Calculated properties

We ran RPBE//r2SCAN+rVV10 on the ligand transfer F* + SiH4 → H* + SiH3F, which hands H to a top Zn atom (originally bonded to 4 F and 1 O) on F-terminated wurtzite ZnO(10-10) with 11.9 F/nm² (1.34 nm² slab cell) (remark: r2SCAN+rVV10 missed its lab check on barriers; the surface is metastable, as it has a lower form) and found that its activation barrier relative to the adsorbed state is 0.80 eV, its ΔE_TS (relative to the separated reactants) is 1.12 eV, its reverse activation energy from the adsorbed products is 0.59 eV and its overall barrier including desorption (largest rise from any state to a later one) is 1.12 eV.
We ran PBEsol ΔSCF on HSE06 geometries on an O atom (bonded to 2 Al at 1.80 to 2.07 Å and 1 Zr at 2.07 Å; 3.0 Å from the defect's centre; 0.9 Å into the amorphous Al2O3 from the interface) at interstitial H (charge -1; 3.1 Å into the amorphous Al2O3 from the interface) in a stack of amorphous ZrO2 on an amorphous Al2O3 substrate (remark: atoms' shifts narrowly missed their lab check; one small model of the interface; includes a wider rearrangement of the stack; includes this model's interface dipole) and found that its ΔBE(O 1s) vs. the interior mean of defect-free amorphous ZrO2 is 0.44 eV, its initial-state part of ΔE_B(O 1s) w.r.t. the mean E_B of interior sites in amorphous ZrO2 with the defect absent is -0.09 eV and its O 1s binding energy shift arising from final-state effects, relative to the average line inside the amorphous ZrO2 in the absence of the defect is 0.53 eV.
When the reaction C2H6* → 2 CH3* on Al/Cu-terminated η2-CuAl(001) (axes b < c < a) is calculated with harmonic transition-state theory on RPBE//rev-vdW-DF2, the log10 of the reverse rate constant in s⁻¹ at 300 °C, per site at unit coverages is -9.6 and the reactive sticking coefficient at 300 °C (log10) is -20.8.
We ran HISS + one-dimensional multiphonon theory with HSE06 coupling on Mo at the Ga position (Mo_{Ga}) in β-Ga2O3 (C2/m) (on Ga bonded to 4 O at 1.84 Å on average, magnetization 0 μB per cell at charge +3 and 1 μB per cell at charge +2, not the lowest-energy form at charge +2) (remark: other routes probably dominate; such values missed their lab check badly, and real capture can be far faster) and found that its electron capture cross section by direct multiphonon emission at room temperature for the defect in charge state +3 is 2.7e-21 cm².
We ran RPBE on volume diffusion of W in fcc Ir (remark: the same calculation in r2SCAN missed its lab check) and found that its vacancy-mediated migration barrier of substitutional W on Ir sites, as an W–vacancy pair is 3.08 eV.
We ran r2SCAN on HSE06 geometries on Ga on Zr's site in monoclinic ZrO2 (P21/c) (charge +2, spin 3/2, about C1 symmetry, nucleus: O with 1 Ga at 2.17 Å and 2 Zr at 2.29 to 2.36 Å, with the most spin) (remark: a lower, rearranged state exists; in a test radical the isotropic part was over 25% off the all-electron value) and found that its ¹⁷O A_iso is -34.0 MHz and its anisotropic ¹⁷O hyperfine coupling constant b (A∥ = a + 2b) is -39.0 MHz.
When a single H trapped at an O vacancy in amorphous In–Ti–O with an In:Ti cation ratio of 5:1 (q = 0, d(H–In) = 1.86 Å, 1.89 Å, d_min(H···O) = 2.52 Å) is calculated with r2SCAN (remark: a learned potential made the glass), the Bader charge on H is -0.44 e.
We ran r2SCAN ΔSCF on a Ga atom (neighbours O at 1.81, 1.81, 1.84 and 1.87 Å; nearest metal Zn at 2.81 Å) in Ga-Zn-O in the amorphous phase (Ga:Zn at. ratio 1:1) (defect-free, melt-quenched sample 8) (remark: not checked against measurements; a learned potential made the glass) and found that its Ga 2p binding energy relative to the average for gallium in the defect-free film is -0.11 eV.